Calculated properties

triclinic In2GaAlSb4 (P1, triclinic), Hg dopant on a Ga site, 1 of 4 replaced
functional: PET-MAD-S 1.6+D3(BJ) (machine-learned potential)
substitutional energy: 0.8 eV

orthorhombic ordered GaP0.75As0.25 (Amm2, orthorhombic), Ge dopant on a Ga site (next to 2 As and 2 P), 1 of 16 replaced
functional: PBE
remark: doubtful: it includes the strain energy of another functional's geometry
substitutional energy: 1.4 eV

In6P3As2Sb (P3m1), Te substituting for As (site 2 of 2), 1 in 6
functional: PET-OMat-S+D3(BJ) (machine-learned potential)
substitutional energy: 0.0 eV

ScBiSb2Se3Te3, Sn dopant on a Sb site (next to 2 Se and 4 Te) in a sheet, 1 of 4 replaced
functional: PBE
remark: doubtful
substitutional energy: 0.0 eV